Simulation summary

- HfSSe [P3m1, trigonal]: HSE theoretical E_gap 1.52 eV
- CuSe₃TlZr [Cmcm, orthorhombic]: HSE theoretical E_gap 1.04 eV
- BiClI₂ [Immm, orthorhombic]: HSE theoretical E_gap 2.13 eV
- O₆Ra₂SnTi [P6₃mc, hexagonal]: HSE theoretical E_gap 4.48 eV
- KLaSiS4 [P21]: HSE theoretical E_gap 3.74 eV
- C15 Ir₂Sr: r²SCAN theoretical E_gap 0.00 eV [measured: band gap 0 eV (Laves, a metal, no gap)]
- Br₂CsISn [P4/mbm, tetragonal]: r2SCAN+rVV10 theoretical E_gap 0.57 eV [measured: Br2CsISn (phase not stated): optical gap 1.65 eV (Tauc plot)]
- GaNaSeTe [Cc, monoclinic]: HSE theoretical E_gap 2.54 eV
- YbCd2Sn [P4/mmm]: BEEF-vdW theoretical E_gap 0.00 eV
- Rb2C2O4 [Pbam]: HSE theoretical E_gap 4.75 eV
- MoRh2Zn [P4/mmm]: r²SCAN theoretical E_gap 0.00 eV
- Cd₂H₆Ru [R3̄, rhombohedral]: G0W0 with spin-orbit coupling theoretical E_gap 3.78 eV